Calculations on a Cl atom (bonded to Hf) of intact adsorbed HfCl4 on Ru(0001)-p(2×2)-O (θ = 1/4, hcp sites) (at a coverage of 0.99/nm²) with RPBE ΔSCF on r2SCAN+rVV10 geometries (remark: its lab check passed, but had no case like this) yield a Cl 2p3/2 binding energy (referenced to the Fermi level, calibrated to one measured line) of 198.73 eV.